We ran hybrid DFT (HSE06) on N substituting for O (site 5 of 5) in MgZrTiO5 [Cmc21] (5% N) and found that its a is 3.818 Å, its cell parameter along the b axis is 10.06 Å, its lattice constant c is 10.32 Å, its ⟨d_NN⟩ (dopant site, 3-fold coordination) is 2.129 Å and its relative variation of the volume per atom is 0.700 %.
When a Cr-on-vanadium substitution (Cr(V)) (site 3 of 3) in monoclinic Ba2V3O9 [P2_1] (1/6 substitution) is calculated with DFT (r2SCAN), the a is 8.501 Å, the cell parameter along the b axis is 5.807 Å, the lattice constant c is 9.387 Å, the mean nearest-neighbor distance d_NN of the dopant site is 1.907 Å and the relative variation of the volume per atom is 0.434 %.